{"compound": "Sm10Sb3Te3", "space_group": "P-62m", "method": "r2SCAN+rVV10", "share of the equilibrium shape on {0001} [%]": 4.8}
{"compound": "Mn3Co4Ga", "space_group": "I4/mmm, #139", "system": "(112) facet", "method": "DFT-r2SCAN", "work function [eV]": 4.10}
{"compound": "rock-salt GaN", "space_group": "Fm-3m", "lab value": "GaN (hexagonal): band gap 3.4 eV (298 K, direct, approximate)", "method": "evGW0", "calculated band gap [eV]": 2.06}
{"compound": "BaTa6O16", "space_group": "Amm2, #38", "method": "DFT-HSE06", "calculated least direct gap [eV]": 4.45, "calculated band gap with spin-orbit coupling [eV]": 3.72}
{"compound": "TbNi4Si", "space_group": "Cmmm, #65", "system": "(041) facet, non-spin-polarized", "method": "DFT-r2SCAN", "work function [eV]": 3.94}
{"compound": "BaCaSb4", "space_group": "Pm, #6", "method": "r2SCAN+rVV10", "bulk modulus [GPa]": 37}
{"compound": "Sc5Sn3", "space_group": "P63/mcm", "method": "r2SCAN+rVV10", "formation energy [eV per atom]": -0.78}
{"compound": "C14 YOs2", "space_group": "P63/mmc", "system": "(10-12) surface", "method": "r2SCAN+rVV10", "surface energy [J/m²]": 2.49}
{"compound": "Zr6ON", "space_group": "R32, #155", "method": "DFT-r2SCAN", "shear modulus [GPa]": 66, "Young's modulus [GPa]": 171}
{"compound": "cesium hydrosulfide", "space_group": "I4/m, #87", "lab value": "CsSH (Pm-3m): formation enthalpy -263 kJ/mol, or -0.909 eV/atom (298 K)", "method": "r2SCAN+rVV10", "formation energy [eV per atom]": -0.97}
{"compound": "double perovskite Ba2ScNbO6", "space_group": "Fm-3m", "method": "r2SCAN+rVV10", "shear modulus [GPa]": 104, "Young's modulus [GPa]": 257}
{"compound": "Ca4Ta2O9", "space_group": "P-3c1, #165", "method": "DFT-HSE06", "formation energy [eV per atom]": -3.15}